## initial complex formed by CuCl and Si2Cl6 en route to Cu(SiCl3) and SiCl4 via gas-phase silylation, in the singlet electronic state
r2SCAN-D4//ωB97X-D3(BJ) results
remark: not checked against measurements
relative enthalpy ΔH at 298 K (isolated reactants taken as zero): -102.8 kJ/mol

## gas-phase complex formed by MoOCl4 and Si(OOH)(OSiH3)3 before they react to give MoO(OOSi(OSiH3)3)Cl3 with loss of HCl, singlet; second reactant: a molecular model of a hydroperoxide; surface modeled: silica
r2SCAN-D4//ωB97X-D3(BJ) results
remark: not checked against measurements
relative enthalpy ΔH at 298 K (isolated reactants taken as zero): -54.1 kJ/mol

## precursor complex for the gas-phase TaCl5 + SiH2 → Ta(SiH2Cl)Cl4 insertion, in the singlet electronic state
PW6B95-D3(BJ)//ωB97X-D3(BJ) results
remark: not checked against measurements
relative enthalpy ΔH at 298 K (isolated reactants taken as zero): -121.5 kJ/mol

## pre-reactive complex in the gas-phase reaction of HfCl4 with Si(CH3)(OSiH3)3 to give Hf(CH3)Cl3 and SiCl(OSiH3)3, singlet; second reactant: a molecular model of a methyl; surface modeled: a low-k organosilicate
PBE0-D3(BJ)//ωB97X-D3(BJ) results
remark: not checked against measurements
relative enthalpy ΔH at 298 K (isolated reactants taken as zero): -49.4 kJ/mol